## alpha-cristobalite SiO₂ (101) surface, single silanol coverage 4.9 /nm², reaction O-MoOCl3* + H2O → O-MoOCl2(OH)* + HCl (co-reactant's ligand exchange; following O-H* + MoOCl4 → O-MoOCl3* + HCl; the grafted Mo is bonded to one O of the surface), slab model with a 1.63 nm² lateral cell
r2SCAN+rVV10 results
remark: not checked against measurements
adsorption energy prior to reaction, negative for binding: -0.96 eV
E_rxn (separated products vs. separated reactants): 0.25 eV
energy of the separated products relative to the separated reactants, at the best site found: -0.12 eV
E_rxn with the gaseous product still adsorbed, relative to the separated reactants: -0.34 eV
energy of desorption of the gaseous product: 0.59 eV

## (110) surface of silicon with every outermost atom terminated by a single hydrogen atom, etch step (*Si)(*SiH)2SiBr + HF(g) → (*Si)(*SiH)SiBrF + *SiH2 (HF breaking the Si-Si chain bond), simulation box with 1.25 nm² in-plane area
rev-vdW-DF2//r2SCAN+rVV10 results
remark: not checked against measurements
pre-reaction adsorption energy (negative = favorable): -0.23 eV
product energy relative to the separated reactants: 0.38 eV
product energy relative to the separated reactants at the best site found: 0.34 eV

## hydrogen-passivated silicon (001) surface with 2×1 periodicity, reaction AsH3(g) + H* → AsH2* + H2(g) (exchange with a surface group; the two bonds swap partners) at a surface Ge atom next to Si, slab model with a 2.36 nm² lateral cell
ωB97M-V//r2SCAN+rVV10 results
remark: not checked against measurements
adsorption energy prior to reaction, negative for binding: -0.24 eV
E_rxn (separated products vs. separated reactants): -0.44 eV
E_rxn with the gaseous product still adsorbed, relative to the separated reactants: -0.49 eV
energy of desorption of the gaseous product: 0.04 eV

## β-Si₃N₄(0001) slab whose surface carries 6.0 F atoms and 6.0 NH species per nm², etch step (*N)SiF3 + CHF3(g) → *N(CHF2) + SiF4(g) (CHF3 breaking the last Si-N back bond; once the site has reacted with 2 HF), periodic surface cell, 1.50 nm² in area
RPBE//r2SCAN+rVV10 results
remark: not checked against measurements
pre-reaction adsorption energy, negative for a bound state: 0.11 eV
reaction energy at infinite separation of both reactants and products: -0.53 eV
E_rxn at the best site found, isolated reactants to isolated products: -0.73 eV
energy change from the separated reactants to the products as adsorbed, desorption not included: -0.33 eV

## Ge(100)-(2×1), OH + H on every dimer, non-alternating (all OH on the same side of the dimer row), reaction O-H* + Hf(NEtMe)4 → O-Hf(NEtMe)3* + HNEtMe (first ligand exchange), slab model with a 1.28 nm² lateral cell
HSE06-D3(BJ)//r2SCAN+rVV10 results
remark: not checked against measurements; crowded by its periodic images
adsorption energy prior to reaction, negative for binding: -1.44 eV

## hydroxylated (0001) surface of α-Al₂O₃ with a bridging OH density of 15.3 nm⁻², reaction (O)2AlEt* + H2O → (O)2Al(OH)* + C2H6 (co-reactant's ligand exchange; following O-H* + AlEt3 → O-AlEt2* + C2H6 and then O-H* + O-AlEt2* → (O)2AlEt* + C2H6; the grafted Al is bonded to one Al, two O and one OH of the surface), slab model with a 1.37 nm² lateral cell
ωB97M-V//r2SCAN+rVV10 results
remark: not checked against measurements
adsorption energy prior to reaction, negative for binding: -0.63 eV
E_rxn (separated products vs. separated reactants): -0.93 eV
energy of the separated products relative to the separated reactants, at the best site found: -1.41 eV
E_rxn with the gaseous product still adsorbed, relative to the separated reactants: -1.23 eV
energy of desorption of the gaseous product: 0.30 eV

## fluorinated wurtzite ZnO (101̄0) surface with an F coverage of 11.9 nm⁻², ligand transfer F* + HBr → Br* + HF, which hands Br to a top Zn atom (originally bonded to 4 F and 1 O), periodic surface cell, 1.34 nm² in area
ωB97M-V//r2SCAN+rVV10 results
remark: not checked against measurements; the surface is metastable, as it has a lower form
pre-reaction adsorption energy, negative for a bound state: -0.36 eV
reaction energy at infinite separation of both reactants and products: -0.70 eV
energy change from the separated reactants to the products as adsorbed, desorption not included: -0.96 eV
ΔE_des of the gaseous product: 0.26 eV